Q: What does optB88-vdW//rev-vdW-DF2 give for CH3CHCH(ads) → CH3CCH(ads) + H(ads) on the Ru(0001) surface (remark: not checked against measurements)?
A: The ΔrE for separately adsorbed species is -0.43 eV.